DFT results

With HSE, we obtain for Sn on Ga's site next to interstitial H in wurtzite GaN (space group P63mc) (net spin 1 μB at charge +1 and 0 μB at charge 0, in a metastable form at charge 0) (remark: one charge is never the lowest (negative U); such values missed their lab check) an emission width at 0 K (hole capture at charge 0) of 0.44 eV.
Calculations on the ligand transfer F* + Ga(CH3)3 → CH3* + GaF(CH3)2, which hands CH3 to a top Al atom (originally bonded to 4 F and 2 O) on a-AlOF (lateral cell area of 1.39 nm²) with r2SCAN+rVV10 (remark: not checked against measurements; one site of one small amorphous model; the starting site has a lower form) yield an adsorption energy before reaction (negative if bound) of -0.98 eV and a reaction energy (from the separated reactants to the adsorbed products, before desorption) of -0.24 eV.
With ωB97M-V/SMD//B3LYP-D4, we obtain for the aqueous reaction with reactants H2O and Hf(OH)(OSiH3)3 and products SiH3(OH) and Hf(OH)2(OSiH3)2 (non-ionized species at 1 mol·L⁻¹ in pure water, solvent not modeled explicitly) (remark: checked against only a few measurements) a Gibbs energy of reaction at 25 °C of 14.5 kJ/mol and an electronic energy of reaction of 32.4 kJ/mol.
With RPBE//r2SCAN+rVV10, we obtain for the reaction Zr* + 4 F* + 2 C2H6(g) → Zr vacancy + ZrF2(C2H5)2(g) + 2 HF(g) at a top Zr atom (originally bonded to 6 F) on a-ZrF4 (lateral cell area of 1.39 nm²) (remark: r2SCAN+rVV10 missed its lab check on which materials etch; one site of one small amorphous model) an overall reaction energy per atom removed of 6.43 eV.
Calculations on CH3OH* dissociation to CH2OH* + H* on CO/Ru(0001) with 9.8 CO species/nm² (simulation cell of 1.02 nm² in the surface plane) with RPBE//rev-vdW-DF2 yield an activation barrier from the adsorbed reactant of 1.38 eV, a reverse activation barrier from the separately adsorbed products of 0.83 eV and an energy of the transition state less that on the clean surface, both relative to the gas of 0.71 eV.
With LAK on r2SCAN geometries, we obtain for a Ga atom (bonded to 4 O; 3.52 Å from the defect) at interstitial H (charge +1; as a hydroxyl; nearest metals Ga at 2.3 Å, Ga at 2.5 Å, In at 2.8 Å, Ga at 2.8 Å and In at 3.3 Å) in amorphous InGaO_x (In/Ga = 1/5) (remark: such values missed their lab check; a learned potential made the glass; includes a lasting rearrangement of the glass) a quadrupole coupling C_Q of ⁷¹Ga of 17.9 MHz.
With HISS, we obtain for the Si vacancy near the interface of a SiO2 layer on 4H-SiC(1-100) (site coordinated to 4 C in the 4H-SiC layer, at a distance of 2.8 Å from interface 1) (remark: one site in one model; a metastable level in HSE06; the defect moves or rebonds away from this site; the same calculation in HSE06 missed its lab check) a transition level above valence band of 4H-SiC (+1/0) of 2.38 eV and a transition level above valence band of 4H-SiC (0/-1) of 1.85 eV.
With optB88-vdW on rev-vdW-DF2 geometries, we obtain for an ordered monolayer of the sulfonic acid C4H10O3S (R-SO3H → RSO3* + H*, R = butyl, H* on a surface anion) on bare AlN(10-10) (remark: not checked against measurements; a small difference, which magnifies errors) a reaction energy per added molecule (on going from 2.59 to 3.24 per nm², negative if favourable) of -5.9 eV and a reaction energy per added molecule (on going from 3.24 to 4.32 per nm², negative if favourable) of -3.0 eV.